Task: estimate the PBEsol result for Ga<sub>Cd</sub> in tetragonal Zn<sub>2</sub>Cd<sub>2</sub>SeTe<sub>3</sub> (space group P-4m2, no. 115) (sublattice concentration 1/8).
Answer: calculated widest gap near the Fermi level 0.494 eV and calculated gap between filled and empty levels 0.000 eV

Q: What does HSE12s give for a cubic ZnCuAuRh(110) slab (space group F-43m, no. 216) (8.5 Å thick) (remark: doubtful)?
A: The work function is 4.71 eV.